Calculated properties

ωB97X-D3(BJ) predicts that the gas-phase conversion of SiCl(NH₂)₃ to Si(NH₂)₄ via protonolysis by NH₃ with release of HCl has a ΔS_rxn at 298 K and 1 bar of -24.8 J/(mol K) and a zero-point energy correction to the reaction enthalpy of -5.8 kJ mol⁻¹.

ωB97X-D3(BJ) predicts that the gas-phase ligand exchange GaH2(C2H5) + BH3 → GaH3 + BH2CH2CH3 has a ΔS_rxn at 298 K and 1 bar of 5.0 J/(mol K) and a zero-point energy correction to the reaction enthalpy of -0.6 kJ mol⁻¹.